First-principles data

formula	case	method	remark	result
gaseous phosphorus trichloride (PCl3)	P atom (bonded to 3 Cl), isolated molecule	PBEsol ΔSCF on r²SCAN+rVV10 geometries	-	P 2p3/2 core ionization energy (vacuum-level reference, calibrated using one measured peak) 139.73 eV; EB(P 2p3/2) − EB(P 2p3/2 of P bonded to 3 H in gas-phase PH₃) 2.69 eV
Ru(0001), with a quarter layer of O in hcp hollows (2×2)	P atom (bonded to 3 H, and to Ru of the surface) of intact adsorbed PH3, coverage 0.99 per nm²	PBEsol ΔSCF on r²SCAN+rVV10 geometries	its lab check passed, but had no case like this; at best metastable, as a reacted form is lower	Fermi-referenced P 2p3/2 XPS binding energy calibrated to a single measured peak 130.43 eV